Simulation summary

Q: What does BEEF-vdW give for CGe12Si3 in P3m1, no. 156?
A: The heat of formation is 0.19 eV/atom.

Task: estimate the PET-OMat-S (machine-learned potential) result for HfRhPtSi in I-4m2.
Answer: heat of formation -0.82 eV/atom

Q: What does rVV10 give for HfSn2Se6 in C2/m, no. 12?
A: The heat of formation is -0.59 eV/atom.

Task: estimate the GGA-PBEsol result for AgAuCdSiS4 in I-4, no. 82.
Answer: heat of formation -0.39 eV/atom

Task: estimate the PET-OMat-S (machine-learned potential) result for ordered Hg0.4Mg0.6S0.8Se0.2 in R3m, no. 160.
Answer: heat of formation -0.88 eV/atom

Q: What does HSE give for CuSnBi in P63mc?
A: The heat of formation is 0.11 eV/atom.

Q: What does SevenNet-l3i5 (machine-learned potential) give for TiMo5 in Cmmm?
A: The heat of formation is -0.12 eV/atom.

Task: estimate the PET-OMat-S (machine-learned potential) result for Cu2CdSiSe3Te in Cm, no. 8.
Answer: heat of formation -0.32 eV/atom